Simulation summary

With DFT-r2SCAN, we obtain for CoSbS (space group Pbca) (at 300 K) a median mean free path (MFP) of heat-conducting phonons of 110 nm, a median phonon group velocity (heat-carrying modes) of 3.1 km s⁻¹ and a median relaxation time of heat-carrying phonons of 33 ps. Calculations on monoclinic LiYO2 (calculated at 300 K) with DFT-r2SCAN yield a median mean free path (MFP) of heat-conducting phonons of 34 nm, a median phonon group velocity (heat-carrying modes) of 3.3 km s⁻¹ and a median relaxation time of heat-carrying phonons of 10 ps. With DFT-r2SCAN, we obtain for Cu2CdSnS4 (space group Pmn21) (at 300 K) a median mean free path (MFP) of heat-conducting phonons of 140 nm, a median phonon group velocity (heat-carrying modes) of 2.1 km s⁻¹ and a median relaxation time of heat-carrying phonons of 62 ps. Calculations on TlBiTe2 (space group R-3m) (at 300 K) with r2SCAN+rVV10 yield a median mean free path (MFP) of heat-conducting phonons of 9.6 nm, a median phonon group velocity (heat-carrying modes) of 1.3 km s⁻¹ and a median relaxation time of heat-carrying phonons of 6.9 ps. With r2SCAN+rVV10, we obtain for Ca1 S2 Sn1 (space group P21/m) (calculated at 300 K) a median mean free path (MFP) of heat-conducting phonons of 5.8 nm, a median phonon group velocity (heat-carrying modes) of 2.1 km s⁻¹ and a median relaxation time of heat-carrying phonons of 3.1 ps. Calculations on Ca3 Mn1 N3 (space group Cmcm) (calculated at 600 K) with DFT-r2SCAN yield a median mean free path (MFP) of heat-conducting phonons of 11 nm, a median phonon group velocity (heat-carrying modes) of 3.6 km s⁻¹ and a median relaxation time of heat-carrying phonons of 2.9 ps. With r2SCAN+U, we obtain for melilite-type Ba2FeGe2O7 (calculated at 300 K) a median mean free path (MFP) of heat-conducting phonons of 20 nm, a median phonon group velocity (heat-carrying modes) of 2.2 km s⁻¹ and a median relaxation time of heat-carrying phonons of 5.7 ps. Calculations on In1 S1 (space group P63/mmc) (calculated at 300 K) with r2SCAN+rVV10 yield a median mean free path (MFP) of heat-conducting phonons of 68 nm, a median phonon group velocity (heat-carrying modes) of 1.8 km s⁻¹ and a median relaxation time of heat-carrying phonons of 36 ps. Calculations on Ag2MnSnTe4 (space group I-42m) (at 300 K) with r2SCAN+rVV10 yield a median mean free path (MFP) of heat-conducting phonons of 27 nm, a median phonon group velocity (heat-carrying modes) of 1.4 km s⁻¹ and a median relaxation time of heat-carrying phonons of 15 ps. With r2SCAN+rVV10, we obtain for monoclinic GeAs (space group C2/m) (calculated at 300 K) a median mean free path (MFP) of heat-conducting phonons of 93 nm, a median phonon group velocity (heat-carrying modes) of 2.1 km s⁻¹ and a median relaxation time of heat-carrying phonons of 41 ps. With r2SCAN+U, we obtain for Co1 Ga1 O6 Te1 (space group P42nm) (calculated at 600 K) a median mean free path (MFP) of heat-conducting phonons of 43 nm, a median phonon group velocity (heat-carrying modes) of 4.2 km s⁻¹ and a median relaxation time of heat-carrying phonons of 7.9 ps. Calculations on Fe1 O4 P1 (space group Cmcm) (calculated at 600 K) with r2SCAN+U yield a median mean free path (MFP) of heat-conducting phonons of 13 nm, a median phonon group velocity (heat-carrying modes) of 3.9 km s⁻¹ and a median relaxation time of heat-carrying phonons of 2.9 ps.